First-principles data

r²SCAN gives monoclinic Pm2ScRhO6 (P21/c) a Rh–O nearest-neighbor distance of 2.05 angstrom, a Sc–O nearest-neighbor distance of 2.07 angstrom and a Pm–O nearest-neighbor distance of 2.33 angstrom.